DFT results

According to DFT (r2SCAN), Al on Ga's site next to interstitial N in wurtzite GaN (P63mc) (charge -1, C1 symmetry, local vibrational mode: the 6th highest of 8, in a phonon gap) (remark: its lab check passed, but had no case like this) has a harmonic wavenumber of 402 cm-1, a harmonic wavenumber (¹⁵N in place of ¹⁴N at the defect's N) of 399 cm-1 and a harmonic wavenumber (¹⁵N in place of ¹⁴N at an N 1.49 Å from the defect's N) of 399 cm-1.

According to rev-vdW-DF2, the band of the bend of OH bonded to Si (mixed with the Si-O stretch of OH bonded to Si; motion of the slab's own bonds; the higher in wavenumber of 2 such; one mode per cell) at the reacting site before the step O-H* + SiMe3Cl → O-SiMe2Cl* + CH4 on amorphous SiO2 with 4.1 OH per nm² (1.5 nm² cell) (remark: such values missed their lab check in r2SCAN+rVV10; one small patch, and a learned potential made the glass; less sure, as it couples to atoms that were held) has a harmonic wavenumber of 852 cm-1.

At the DFT (PBEsol) level, the band of the antisymmetric C-H stretch of CH3 bonded to Si (6 modes per cell) at the reacting site after the step N-H* + SiMe3Cl → N-SiMe3* + HCl on β-Si3N4(0001) (NH2: 6.0 nm⁻², NH: 6.0 nm⁻²) (slab model with a cell area of 1.5 nm²) (remark: such values missed their lab check in r2SCAN+rVV10; the product may have lower forms) shows a harmonic wavenumber (intensity-weighted mean) of 3030 cm-1.

According to DFT (r2SCAN), a complex of Si-site Al and F in an interstitial position in 4H-CSi (4H polytype, charge 0, Cs symmetry, local vibrational mode: the 2nd highest of 4, mostly of atoms other than the defect's F and Al, in a phonon gap) (remark: its lab check passed, but had no case like this) has a harmonic wavenumber of 706 cm-1 and a harmonic wavenumber (¹³C in place of ¹²C at a C 2.36 Å from the defect's Al) of 691 cm-1.